At the r²SCAN level, the (10-12) surface plane of TiBeGe (P63/mmc) shows a γ_surf of 1.64 J m⁻². At the r²SCAN level, the (10-12) surface plane of MgZrAs2 (P63mc) shows a γ_surf of 1.00 J m⁻². According to r2SCAN+rVV10, the (001) surface of Bi4Cu8O4S7 (I-4m2) has a γ_surf of 0.65 J m⁻². According to r2SCAN+rVV10, the (101) surface of Li2CdSe2 (P42/nmc) has a γ_surf of 0.45 J m⁻². According to r2SCAN+rVV10, the (100) surface of Heusler Fe2TiSn (Fm-3m) has a γ_surf of 1.95 J m⁻². At the r2SCAN+rVV10 level, the (10-1) surface plane of Sc3Ge6SbTe12 (P-1) shows a γ_surf of 0.38 J m⁻². According to r²SCAN, the (110) surface of Zn7Be24SnTe32 (P-43m) has a γ_surf of 0.29 J m⁻². At the r²SCAN level, the (10-11) surface of YHfPd6 (P63/mmc) shows a γ_surf of 1.79 J m⁻². According to r²SCAN, the (021) surface of Ta2NbCo3Si3 (Pnma) (no spin) has a γ_surf of 3.15 J m⁻². At the r²SCAN level, the (01-11) surface plane of TlTiTe2 (P-3m1) shows a γ_surf of 0.27 J m⁻². At the r2SCAN+rVV10 level, the (11-1) surface of Cs6Pb5InBr18 (P21) (remark: perhaps lowered by a distortion) shows a γ_surf of 0.26 J m⁻². At the r²SCAN level, the (001) surface plane of Ag48HgS23 (Amm2) shows a γ_surf of 0.27 J m⁻². At the r²SCAN level, the (102) surface of RbNaGe2O5 (P21/c) (remark: perhaps lowered by a distortion) shows a γ_surf of 0.66 J m⁻². According to r²SCAN, the (0001) surface plane of Ba2Th3Sn3C (P63/mcm) has a γ_surf of 0.63 J m⁻². According to r²SCAN, the (20-21) surface plane of Zr3Ni2Si3 (P-62m) (NM calculation) has a γ_surf of 1.81 J m⁻². According to r²SCAN, the (100) surface plane of Cu2BeSiTe4 (I-4) has a γ_surf of 0.64 J m⁻². At the r²SCAN level, the (211) surface plane of SrNdAlGeO6 (P4/n) shows a γ_surf of 1.42 J m⁻². According to r²SCAN, the (10-1) surface plane of MgUHf22O24N16 (Pm) has a γ_surf of 1.34 J m⁻². According to r²SCAN, the (100) surface plane of BeGeSi29N40 (P1) has a γ_surf of 2.57 J m⁻². According to r²SCAN, the (301) surface plane of MgNiIr5CdB2 (P2/m) has a γ_surf of 2.02 J m⁻². According to r²SCAN, the (10-13) surface of Ti2TaO2N (P3121) has a γ_surf of 2.06 J m⁻². At the r²SCAN level, the (041) surface of Be9Zn3As4Te6 (C222) shows a γ_surf of 0.52 J m⁻². According to r²SCAN, the (211) surface plane of CsCl-type HfRh has a γ_surf of 1.76 J m⁻². According to r²SCAN, the (211) surface plane of Ba4ZnInNb2O12 (P4/mmm) has a γ_surf of 1.01 J m⁻². At the r²SCAN level, the (0001) surface plane of W4C3O2 (R-3m) shows a γ_surf of 0.04 J m⁻². At the r²SCAN level, the (001) surface of Cs2NaYBr6 (I4/m) shows a γ_surf of 0.20 J m⁻². According to r²SCAN, the (11-1) surface plane of Cs5In(CN2)3 (P1) has a γ_surf of 0.17 J m⁻². According to PBEsol, the (101) surface plane of Ta2Ir2AlSb (I-42d) (remark: may be polar) has a γ_surf of 2.42 J m⁻². According to r²SCAN, the (001) surface plane of LuScMg4Rh4 (P4/mmm) has a γ_surf of 0.60 J m⁻². According to r²SCAN, the (11-23) surface plane of AgCu3I4 (R3m) has a γ_surf of 0.14 J m⁻². At the r²SCAN level, the (310) surface plane of HfO2 (Pbca) shows a γ_surf of 1.42 J m⁻². According to r²SCAN, the (111) surface of Zr2Fe3Ni (Pmma) has a γ_surf of 2.33 J m⁻².